First-principles data

complex of Pt(CH3)2(CO)2 with atomic oxygen that precedes the gas-phase abstraction yielding Pt(CH2)(CH3)(CO)2 and OH, triplet by PBE0-D3(BJ)//ωB97X-D3(BJ) (remark: not checked against measurements) → H_rel (298 K, separated reactants as zero) -44.5 kJ mol⁻¹
reactant adduct of the vapor-phase abstraction step Zn(C2H5)2 + NH2 → Zn(CH3CH)(C2H5) + NH3, doublet by r²SCAN-D4//ωB97X-D3(BJ) (remark: not checked against measurements) → H_rel (298 K, separated reactants as zero) -105.6 kJ mol⁻¹
product complex of the gas-phase protolysis Pt(CH3)3Cp + CH3OH → Pt(CH3O)(CH3)3 + CpH, singlet by PBE0-D3(BJ)//ωB97X-D3(BJ) (remark: not checked against measurements) → H_rel (298 K, separated reactants as zero) 70.5 kJ mol⁻¹
product complex of the gas-phase ligand exchange Cu(iPr-amd) + SiH2Cl2 → CuH + SiHCl2N(C(CH3)(NCH(CH3)2))(CH(CH3)2), singlet; iPr-amd: N,N'-diisopropylacetamidinate by ωB97M-V//ωB97X-D3(BJ) (remark: not checked against measurements) → H_rel (298 K, separated reactants as zero) -132.5 kJ mol⁻¹